First-principles data

[HSE06 hybrid DFT] Li6PO5I [F-43m], +2% biaxial strain in the (001) plane: calculated E_g^dir = 6.808 eV, strain energy = 2.974 meV atom⁻¹, mean in-plane normal stress in the tension-positive convention = 2.302 GPa
[HSE06+D3(BJ)] HfTi2S2Se4 [P3m1], on the lattice of HfZr2S2Se4: calculated E_g^dir = 0.903 eV